Calculations on BaPd2Sn2 (space group No. 12) with DFT-PBEsol yield a lowest optical phonon at the zone centre (negative if imaginary) of 53.41 cm⁻¹. With DFT-r2SCAN, we obtain for tetragonal zircon BiVO4 (space group I41/amd) a lowest optical phonon at the zone centre (negative if imaginary) of 64.87 cm⁻¹. Calculations on CaAgAl4Ge2 (space group No. 166) with DFT-HSE06 yield a lowest optical phonon at the zone centre (negative if imaginary) of 68.23 cm⁻¹. With HISS, we obtain for SrAg2Al3 (space group No. 191) a lowest optical phonon at the zone centre (negative if imaginary) of 98.27 cm⁻¹. Calculations on YVN2 (space group No. 166) with PET-OMAD-S (machine-learned potential) yield a lowest optical phonon at the zone centre (negative if imaginary) of 158.2 cm⁻¹. With DFT-r2SCAN, we obtain for LaCuSi (space group No. 194) (-3% uniaxial strain along [11-20]) a lowest optical phonon at the zone centre (negative if imaginary) of 78.79 cm⁻¹. With DFT-PBEsol, we obtain for NaLi2BiCl6 (space group No. 146) a lowest optical phonon at the zone centre (negative if imaginary) of 77.84 cm⁻¹, a mean electronic relative permittivity of 3.477, a long-wavelength refractive index (mean over directions) of 1.865 and a birefringence (extraordinary less ordinary index) of -0.046. Calculations on Rb3NbSeTe3 (space group No. 160) (+2.4% biaxial strain in the (0001) plane) with DFT-PBEsol yield a lowest optical phonon at the zone centre (negative if imaginary) of 31.85 cm⁻¹. Calculations on 1T-titanium disulphide (space group No. 164) (+2% uniaxial strain along [11-20]) with rVV10 yield a lowest optical phonon at the zone centre (negative if imaginary) of 89.80 cm⁻¹. With DFT-HSE06, we obtain for Li2CdSiSe4 (space group No. 82) (-1.6% uniaxial strain along [100]) a lowest optical phonon at the zone centre (negative if imaginary) of 60.42 cm⁻¹. Calculations on ZrTiFeAl3 (space group No. 160) with DFT-r2SCAN (remark: doubtful) yield a lowest optical phonon at the zone centre (negative if imaginary) of 135.2 cm⁻¹. Calculations on Na2BiSbSe4 (space group No. 10) with DFT-PBEsol yield a lowest optical phonon at the zone centre (negative if imaginary) of 46.38 cm⁻¹. Calculations on TaWSSe3 (space group P3m1) with r2SCAN+D3(BJ) yield a lowest optical phonon at the zone centre (negative if imaginary) of 20.78 cm⁻¹. Calculations on ZnHfF6 (space group No. 148) (on the lattice of ZnTiF6) with DFT-PBEsol yield a lowest optical phonon at the zone centre (negative if imaginary) of 101.7 cm⁻¹, a mean electronic relative permittivity of 2.379, a long-wavelength refractive index (mean over directions) of 1.542 and a birefringence (extraordinary less ordinary index) of -0.004. With rVV10, we obtain for BN (boron nitride) (space group No. 187) (-1.5% uniaxial strain along [1-100]) a lowest optical phonon at the zone centre (negative if imaginary) of 45.45 cm⁻¹. Calculations on TiV2Rh9 (space group No. 164) with DFT-PBEsol yield a lowest optical phonon at the zone centre (negative if imaginary) of 105.5 cm⁻¹. With DFT-PBEsol, we obtain for WTaSi2 (space group No. 187) a lowest optical phonon at the zone centre (negative if imaginary) of 128.7 cm⁻¹. Calculations on Ga4Al2N4SbP (space group Cm) with DFT-r2SCAN yield a lowest optical phonon at the zone centre (negative if imaginary) of 96.99 cm⁻¹. With WC, we obtain for Cu2HgPbS4 (space group No. 121) a lowest optical phonon at the zone centre (negative if imaginary) of 42.65 cm⁻¹. With DFT-PBEsol, we obtain for BaReF6 (space group No. 148) a lowest optical phonon at the zone centre (negative if imaginary) of 20.36 cm⁻¹. Calculations on KNa2Au3P2 (space group R-3m) with DFT-r2SCAN yield a lowest optical phonon at the zone centre (negative if imaginary) of 27.58 cm⁻¹. Calculations on TiNb2Cr (space group No. 123) (on the lattice of TiV2Cr) with DFT-PBEsol yield a lowest optical phonon at the zone centre (negative if imaginary) of 141.5 cm⁻¹. Calculations on orthorhombic lanthanum orthotantalate (+1.5% biaxial strain in the (100) plane) with DFT-r2SCAN yield a lowest optical phonon at the zone centre (negative if imaginary) of 65.18 cm⁻¹. With PET-OMAD-S (machine-learned potential), we obtain for Ba2ZnIn (space group No. 225) a lowest optical phonon at the zone centre (negative if imaginary) of 50.07 cm⁻¹. Calculations on AgGe2SiP4 (space group No. 42) with DFT-PBEsol yield a lowest optical phonon at the zone centre (negative if imaginary) of 72.92 cm⁻¹, an electron-phonon coupling constant λ of 0.607 and an electrons' mean free path at 300 K of 5.318 nm. Calculations on Mn2CoAl (space group No. 216) (+3% biaxial strain in the (110) plane, other dimensions held) with PET-OMat-S+D3(BJ) (machine-learned potential) yield a lowest optical phonon at the zone centre (negative if imaginary) of 210.3 cm⁻¹. With DFT-PBEsol, we obtain for Sr2Se3 (space group No. 109) (at 4 GPa) a lowest optical phonon at the zone centre (negative if imaginary) of 30.32 cm⁻¹. Calculations on MnSn4 (space group No. 229) with MACE-MPA-0 (machine-learned potential) yield a lowest optical phonon at the zone centre (negative if imaginary) of 26.40 cm⁻¹. With SevenNet-0 (machine-learned potential), we obtain for TaNi2Si2 (space group I4/mmm) (at 10 GPa) a lowest optical phonon at the zone centre (negative if imaginary) of 99.46 cm⁻¹. With DFT-r2SCAN, we obtain for Be2Mg2Se3S (space group No. 8) a lowest optical phonon at the zone centre (negative if imaginary) of 65.44 cm⁻¹, a mean electronic relative permittivity of 4.795 and a long-wavelength refractive index (mean over directions) of 2.190. Calculations on NaNbO3 (sodium metaniobate) (space group No. 99) with DFT-r2SCAN (remark: doubtful: two programs disagree under PBEsol) yield a lowest optical phonon at the zone centre (negative if imaginary) of 33.94 cm⁻¹. With DFT (LDA), we obtain for SrCuSb (space group No. 187) a lowest optical phonon at the zone centre (negative if imaginary) of 82.67 cm⁻¹.